a single Pd-for-Ir substitution 0.3 Å under the mixed Al–Ir termination of IrAl(110) was studied in r2SCAN+rVV10 on rescaled rev-vdW-DF2 geometries (remark: the same calculation in rev-vdW-DF2 missed its lab check on pure metals), where its substitution energy (Pd taken from solid Pd, Ir returned to solid Ir) equals -0.24 eV and its segregation energy (from the like site 4.4 Å deep, negative if this site is favored) equals -0.83 eV.
Within r2SCAN+rVV10//rev-vdW-DF2, Zr(CH3)2Cp adsorbed on Al-terminated D023-ZrAl3(110) (remark: the same calculation in rev-vdW-DF2 missed its lab check) is found to have a formation energy (against Zr(s), CH4(g) and H2(g)) of 4.93 eV.
Within transition-state theory on RPBE, one Sn adatom at the A step of Ni(111), the step with a square microfacet (remark: the same calculation in r2SCAN+rVV10 missed its lab check on barriers) is found to have a rate per path of hopping along the step's foot (25 °C) of 2.1e+08 s⁻¹, a rate per path of hopping along the step's foot (100 °C) of 1.3e+09 s⁻¹, a rate per path of hopping along the step's foot (250 °C) of 1.1e+10 s⁻¹ and a rate per path of hopping along the step's foot (400 °C) of 3.5e+10 s⁻¹.
The reaction Fe(NH3)2* + 2 Cl* → Fe vacancy + FeCl2(NH3)2(g) at a top Fe atom (originally bonded to 5 Cl) on FeCl2(10-14) surface (surface area of 1.50 nm² per cell) was studied in RPBE//r2SCAN+rVV10 (remark: not checked against measurements; includes a rearrangement of the surface; its electronic state is in doubt; the vacancy's form may be peculiar to r2SCAN+rVV10), where its desorption energy of the etch product equals -0.38 eV.
Within DD-r2SCAN, a Mg–Ti defect pair (Mg_Hf–Ti_Hf) in monoclinic HfO2 (P2_1/c, monoclinic) (spin magnetic moments of 0 and 1 μB in charge states 0 and -1, respectively, metastable in charge state 0) (remark: may be a broken-symmetry spin state; one charge is never the lowest (negative U); the host also self-traps holes; such values missed their lab check) is found to have a vertical photoionization energy (hole release from charge 0) of 2.31 eV.
the gas-phase ligand exchange MoO2F2 + Al(N(CH3)2)3 → MoO2(N(CH3)2)F + Al(N(CH3)2)2F was studied in PBE0-D3(BJ)//ωB97X-D3(BJ) (remark: not checked against measurements), where its reaction enthalpy at 298 K equals -90.6 kJ/mol.
the gas-phase ligand exchange Ir(Me-amd)(CO)2 + SiH3N(CH3)2 → Ir(N(CH3)2)(CO)2 + SiH3N(C(CH3)(NCH3))(CH3) (Me-amd: N,N'-dimethylacetamidinate) was studied in transition-state theory with Eckart tunneling on PBE0-D3(BJ)//ωB97X-D3(BJ) (remark: not checked against measurements; a far lower saddle may exist), where its log10 of the rate constant in cm³ molecule⁻¹ s⁻¹ (100 °C, high-pressure limit) equals -27.8, its log10 of the rate constant in cm³ molecule⁻¹ s⁻¹ (200 °C, high-pressure limit) equals -25.5, its log10 of the rate constant in cm³ molecule⁻¹ s⁻¹ (300 °C, high-pressure limit) equals -24.0 and its log10 of the rate constant in cm³ molecule⁻¹ s⁻¹ (400 °C, high-pressure limit) equals -22.9.
GaAlAs2 (P-4m2) containing 1.4×10²¹ Mg atoms/cm³ in place of 12.5% of the Ga atoms (neutral dopants arranged periodically in an ordered alloy, fixed undoped r2SCAN cell, without spin-orbit interaction) was studied in LAK on r2SCAN geometries (remark: the same calculation in HSE06 missed its lab check), where its calculated change in the band gap (undoped host with as many holes in jellium) equals 0.018 eV, its rise of the absorption edge (undoped host with as many holes in jellium) equals 0.340 eV, its optical effective mass (undoped host with as many holes in jellium) equals 0.529 m_e and its unscreened plasma energy (undoped host with as many holes in jellium) equals 1.89 eV.
Within optB86b-vdW on r2SCAN geometries, Mo migration by the interstitial mechanism in Ni2Si (Pnma) (axes b < a < c) (remark: not checked against measurements; the whole cell distorts, so it may depend on the cell's size) is found to have a migration barrier (along [010]) of 1.92 eV, a migration barrier (in all three dimensions) of 2.21 eV and a solution energy at the highest saddle (against bulk Mo) of 5.54 eV.
Within RPBE//rev-vdW-DF2, the reaction Ir(CH2CHCHCH2)(Cp)* → Ir(cyclo[CCHCHCHCH])(CH2CHCHCH2)* + H* on Ir(211) precovered with 7.7 NH per nm² (in-plane cell area 1.82 nm²) is found to have an energy of the transition state less that on the clean surface, both relative to the gas of 3.64 eV.
the reaction Rh(EtCp)(cod)* → Rh(cyclo[C(CHCH3)CHCHCHCH])(cod)* + H* on Rh(100) (cod: 1,5-cyclooctadiene) was studied in RPBE//rev-vdW-DF2, where its energy of the transition state relative to the gas-phase reactant equals 0.47 eV.
Si(CH2CH2CF3)(CH3)2-OSiH3 (a model compound for silanized oxides or low-k films) undergoing Si–O cleavage by OH⁻ in aqueous medium (associative attack at 1 molar etchant, with 3 more water molecules included explicitly) was studied in ωB97M-V/C-PCM//B3LYP-D4 (remark: this method missed its lab check), where its Gibbs energy of the reactant complex relative to the separated reactants (25 °C) equals 42.2 kJ/mol, its Gibbs energy of the first transition state relative to the separated reactants (Si-O forms, 25 °C) equals 68.3 kJ/mol, its Gibbs energy of the intermediate relative to the separated reactants (adduct, 25 °C) equals 57.3 kJ/mol, its Gibbs energy of the second transition state relative to the separated reactants (Si-O breaks, 25 °C) equals 65.3 kJ/mol and its Gibbs energy of the product complex relative to the separated reactants (25 °C) equals 3.8 kJ/mol.
Within optB88-vdW//rev-vdW-DF2, the reaction Si3H8* → SiH3SiH2* + SiH3* on Si-terminated IrSi(011) (axes b < a < c) precovered with 7.6 Si per nm² (in-plane cell area 1.57 nm²) (remark: the same calculation in rev-vdW-DF2 missed its lab check on clean surfaces' barriers; it binds differently on the clean surface; the clean surface's value is doubtful) is found to have an energy of the transition state less that on the clean surface, both relative to the gas of 0.41 eV.
Within HSE06 on r2SCAN geometries, a Zn atom (bonded to 4 O at 1.93 to 2.04 Å) (the lower in coupling of 2 such) in a-InGaZnO (In:Ga:Zn = 1:2:1) (defect-free quenched configuration #5) (remark: such values missed their lab check; a learned potential made the glass) is found to have a quadrupole coupling C_Q of ⁶⁷Zn of 13.2 MHz.
An H atom (neighbours Zn at 1.67 Å (which has 3 O), In at 2.04 Å (5 O), In at 2.40 Å (5 O); nearest O at 2.69 and 2.75 Å) at an O vacancy holding one H (charge +1; as H on metal; the missing O was bonded to 2 In and 2 Zn; nearest metals Zn at 1.7 Å, In at 2.2 Å, In at 2.5 Å, Zn at 2.7 Å and Ga at 3.2 Å) in a-InGaZnO (In:Ga:Zn = 1:1:2) was studied in r2SCAN (remark: such values missed their lab check, which had only other elements; a learned potential made the glass), where its quadrupole coupling C_Q of ²H equals 0.043 MHz and its field-gradient asymmetry η equals 0.23.
A B atom (in BCl2; bonded to 2 Cl, and to O of the surface) of reacted BCl3 (split into BCl2 (on O) and CH3Cl (with CH3 from the slab, with no bond to the surface)) on α-cristobalite SiO2(101) with 4.9 OCH3 per nm² (coverage 0.61 per nm²) was studied in r2SCAN ΔSCF on r2SCAN+rVV10 geometries (remark: not checked against measurements; other products may be lower), where its core-level B 1s binding-energy shift (relative to B bonded to 3 Cl in gaseous BCl3) equals -1.84 eV, its initial-state part of the B 1s shift (relative to B bonded to 3 Cl in gaseous BCl3) equals -1.23 eV and its final-state (screening) part of the B 1s shift (relative to B bonded to 3 Cl in gaseous BCl3) equals -0.61 eV.